| Compound | Space group | Case | Method | Remark | Result | experimental value |
|---|---|---|---|---|---|---|
| NdWN3 | Pna21 | gap: own, wavelength: 1550, thickness: 500 | r2SCAN with independent particles and r2SCANh's gap, where absorption reaches 1 per μm | - | E(α = 1 μm⁻¹) 2.14 eV | - |
| Tl2SiS4 | #2 | - | DD-r2SCANH with spin-orbit coupling | - | DD-r²SCANH Eg(min. direct) − Eg(fundamental) 0.15 eV | - |
| Na8Li(CN2)3(N3)3 | #221 | - | HSE06 | - | computed min. direct gap 4.17 eV | - |
| K2HfTe2Cl | #194 | - | r2SCAN+rVV10 | - | bulk modulus K 37 GPa | - |
| α-PbO2-type GeO2 | #60 | - | HSE06 | - | computed min. direct gap 3.98 eV | GeO2 (rutile, P42/mnm): band gap 4.68 eV |
| MgAlBO4 | #74 | - | DD-RSH-CAM | - | computed energy by which the lowest direct gap exceeds the band gap with the DD-RSH-CAM functional 0.00 eV | - |
| Mg4HgCd2ZnSb16 | #23 | temperature: 600, bands: hse06, carriers: holes, doping: 19 | AMSET without the carriers' screening of phonons (r2SCAN's bands fitted to HSE06's, with spin-orbit coupling) | - | S (AMSET, p = 10¹⁹ cm⁻³, T = 600 K) 438 μV K⁻¹; (S²σ)_max for hole doping (AMSET, T = 600 K) 32.9 μW/(cm K²); AMSET best-axis power factor S²σ at optimal hole doping at 600 K 38.4 μW/(cm K²); ratio of the maximum p-type power factor along the best axis to the worst-axis power factor at the same carrier concentration (AMSET, 600 K) 1.5; peak p-type ZT at 600 K with an assumed lattice thermal conductivity 1.19 | - |
| AlSi3C3N | P3m1 | - | PBE0 | - | total magnetic moment per atom 0.00 μB per atom | - |
| In5AsP4 | #82 | (110) surface | r2SCAN+rVV10 | - | γ_surf 1.00 J/m^2 | - |
| Li3ScTi4Co2Ni3Ge5 | #1 | - | r2SCAN+rVV10 | - | enthalpy of formation -0.62 eV/atom | - |
| Mn3Co2Ni | #164 | - | r2SCAN | - | volumetric mass density 8.01 g/cm³; signed distance to the hull of all other phases (positive above) 37 meV atom⁻¹; energy of cohesion 4.17 eV/atom; D(EF) 0.73 per eV per atom | - |
| SrTa2O6 | #38 | - | HSE06 | - | computed min. direct gap 4.44 eV | SrTa2O6 (orthorhombic, Pnma): band gap 4.4 eV |
| DyCu2Ga3 | P6/mmm | - | r2SCAN | - | r2SCAN electron-phonon resistivity at room temperature in the lowest-resistivity direction 16.29 μΩ-cm; r2SCAN electrical resistivity anisotropy ratio (max/min) 1.09; phonon contribution to the electrical resistivity at 77 K (Ziman formula) 3.40 μΩ-cm; temperature coefficient of the phonon-limited resistivity at room temperature in r2SCAN 0.348 % per K; Drude relaxation time at room temperature (r2SCAN) 10.7 fs; ħω_p (r²SCAN) 5.14 eV | - |
| NaSrGe2O6 | #225 | (311) surface | r2SCAN+rVV10 | - | γ_surf 1.03 J/m^2 | - |
| LiMg3Zr4N8 | P-4m2 | - | r2SCAN | - | bulk modulus K 185 GPa | - |
| Mg7ZnO8 | P4/mmm | (110) surface | r2SCAN | - | γ_surf 1.05 J/m^2 | - |
| ScAlO3 | P63cm | temperature: 300 | Boltzmann equation in r2SCAN | - | orientationally averaged κ_lat at room temperature from r2SCAN 17.4 W/(m·K); minimum over directions of the lattice thermal conductivity κl at room temperature from r2SCAN Boltzmann transport 17.17 W/(m·K); ratio of largest to smallest principal lattice thermal conductivity at room temperature from the phonon Boltzmann equation at the r²SCAN level 1.05; mean phonon Γ/ω at room temperature (r2SCAN BTE) 1.20 %; r2SCAN BTE coherent share of κ_lat at room temperature 6.00 % | - |
| CsBi(CO3)2 | #15 | - | rev-vdW-DF2 | - | volumetric mass density 4.92 g/cm³; signed distance to the hull of all other phases (positive above) 16 meV atom⁻¹ | - |
| ZnCoSe2 | #115 | temperature: 300 | Boltzmann equation in the hybrid HSE06 | without scattering by spins | average lattice thermal conductivity at room temperature from the Boltzmann transport equation (HSE06) 20.68 W/(m·K); lowest principal lattice thermal conductivity (LTC) at room temperature from an HSE06 phonon BTE calculation 20.18 W/(m·K); anisotropy factor κ_lat(max)/κ_lat(min) at room temperature from the BTE with the HSE06 hybrid functional 1.04 | - |
| TiVO4 | #7 | double counting: following, bands: r2scan, kelvin: 600, wavelength: 633 | r2SCAN+DMFT at 600 K with no U on the anions, paramagnetic, at long wavelengths | - | long-wavelength refractive index from DMFT 2.92 | - |
| Mg3VO4 | P2/c | temperature: 300, grain: 20 | HSE06 | - | four-phonon scattering rate normalized to the total rate for heat-carrying phonons at room temperature (BTE at the HSE06 level) 5.6 %; Λ50 at room temperature (phonon BTE, HSE06) 50.5 nm | - |
| W3Sb | Pm-3n | - | r2SCAN+rVV10 | - | volumetric mass density 16.86 g/cm³; energy of cohesion 6.48 eV/atom; D(EF) 0.561 per eV per atom | - |
| Cd5Si2As6 | #19 | - | r2SCAN+rVV10 | - | total magnetic moment per atom 0.00 μB per atom | - |
| Na4SnP6O18 | #1 | gap: G0W0 | the Bethe-Salpeter equation (on r2SCAN's bands) | - | lowest singlet exciton binding energy from the Bethe–Salpeter equation 1.385 eV; first bright exciton energy above S1 0.000 meV; offset above S1 of the lowest singlet exciton that is not optically dark 0.000 meV; first bright exciton's total oscillator strength 1.28 per nm³; oscillator strength of the first bright exciton along its strongest polarization direction 3.8 per nm³; ΔEST 1521.8 meV | - |